Simulation summary

* GeSb2S2Te2 [R3m, #160], +3% biaxial strain in the (0001) plane: r2SCAN+rVV10 lowest q = 0 optical phonon frequency ν_opt (minus sign if imaginary) 34.69 cm^-1
* MgYGaO4 [I4mm, #107]: DFT (PBEsol) average volume per atom 11 A^3/atom
* Cd2SiMoO7 [Cm, #8]: DFT (PBEsol) average volume per atom 14 A^3/atom
* omega-phase titanium: rev-vdW-DF2 Fermi velocity averaged over the Fermi surface 2.263 10⁵ m/s
* ordered AlP0.5Sb0.5 [R3m, #160], at 2 GPa: DFT (PBEsol) calculated band gap Eg 0.3 eV
* Fe5Co3Ni2 [Cmmm, #65], +1% biaxial strain in the (001) plane: DFT (PBEsol) calculated band gap Eg 0.0 eV
* hafnium trisulfide [P2_1/m, #11], +4.5% biaxial strain in the (001) plane, other dimensions held: GW (G0W0 from PBE) calculated band gap Eg 2.2 eV [experiment: unstrained HfS3 (ZrSe3 type, P21/m): optical gap 2.8 eV (optical absorption)]
* Ba2TiNbO6 [P4/mmm, #123]: DFT (PBE) average volume per atom 14 A^3/atom
* B2 W0.5Mo0.5 [Pm-3m, #221]: EAM (force field) G_Hill 137.4 GPa, polycrystalline Young's modulus (Hill) 356.9 GPa, relative energy vs. the Cmme polymorph 15.90 meV atom⁻¹, νH 0.299, longitudinal sound speed in the polycrystalline material 5.723 km s⁻¹, polycrystalline transverse sound velocity 3.067 km s⁻¹
* cubic barium metaplumbate: WC (remark: doubtful) average DOS within approximately ±0.2 eV of the Fermi level 0.159 states/eV per atom
* Ge2ZrTiO6 [Fm-3m]: PBEsol+U calculated min. direct gap 1.611 eV
* CsRbZrF6 [P-3m1, #164], +1.5% uniaxial strain along [1-100]: DFT (PBEsol) effective mass of electrons 3.02 m_e
* CdZn2SeTe2 [P3m1]: DFT (PBEsol) heat of formation -0.4 eV atom⁻¹
* CoAgCu4 [R-3m, #166]: MACE-MPA-0 (machine-learned potential) (remark: doubtful: it relaxed to a cell whose proportions differ from the given one's by over 8%) heat of formation 0.6 eV atom⁻¹
* La2Ni2I [P-6m2]: MACE-MPA-0 (machine-learned potential) average volume per atom 27 A^3/atom
* Mo5B6 [Cmmm, #65], -1.5% biaxial strain in the (001) plane: MACE-MPA-0 (machine-learned potential) ΔE vs. the undeformed cell 8.612 meV atom⁻¹, mean in-plane stress σ∥ (positive = tensile) -9.255 GPa
* BiP [P-6m2]: MACE-MPA-0 (machine-learned potential) average volume per atom 25 A^3/atom
* PdPtNi6 [P4/mmm], +2.25% shear strain between [001] and [110]: DFT (PBEsol) ⟨dNN⟩ 2.521 angstrom, minimum first-shell distance around Ni 2.521 angstrom, distance from nickel to the furthest atom in its first coordination sphere 2.564 angstrom
* stannite Cu2ZnGeTe4, +1.6% biaxial strain in the (001) plane: DFT (LDA) average volume per atom 26 A^3/atom
* ZrTiS3Se [P3m1]: r2SCAN+D3(BJ) average volume per atom 22 A^3/atom
* ordered CrTa0.5Nb0.5O4 [Imm2, #44]: DFT (PBE) magnetization M 0.5 μB per atom
* Nb3SnS8 [P-4m2]: DFT (PBEsol) (remark: doubtful) average DOS within approximately ±0.4 eV of the Fermi level 0.699 states/eV per atom
* CaCdCo2Al8 [Cmmm, #65]: DFT (PBE) average DOS within approximately ±0.4 eV of the Fermi level 0.303 states/eV per atom
* tantalum [I4/mmm, #139]: DFT (LDA) average DOS within approximately ±0.4 eV of the Fermi level 1.106 states/eV per atom
* In2Sb2SeTe5 [Cm]: DFT (PBEsol) heat of formation -0.2 eV atom⁻¹
* Ge2PBr, sheet, -2.4% biaxial strain in its plane: hybrid DFT (HSE06) calculated band gap Eg 1.5 eV
* SnBrI, sheet: HSE06@PBE (remark: doubtful) conduction band minimum below the vacuum level 3.8 eV
* Li2MgSb [P4/mmm, #123], on the lattice of Li2MgBi: PET-OMAD-S (machine-learned potential) lowest q = 0 optical phonon frequency ν_opt (minus sign if imaginary) 119.8 cm^-1
* FeSi-type cobalt monosilicide, +2.4% biaxial strain in the (001) plane: DFT (PBEsol) mass density 6.646 g/cc, ⟨dNN⟩ 2.291 angstrom, minimum first-shell distance around Co 2.291 angstrom, distance from cobalt to the furthest atom in its first coordination sphere 2.744 angstrom, ε⊥ (normal to the (001) plane) -1.713 % [experiment: unstrained CoSi (cubic, P213): density 6.6 g/cm³]
* Ir2PtNiSi4 [Pm, #6], -3% biaxial strain in the (001) plane: PET-OMat-S (machine-learned potential) average volume per atom 14 A^3/atom
* ordered Hf0.75Zr0.25Se2, sheet: PBE0@PBE calculated band gap Eg 2.1 eV
* ordered Cu2Sb0.5As0.5 [P4mm, #99]: DFT (PBE) average volume per atom 16 A^3/atom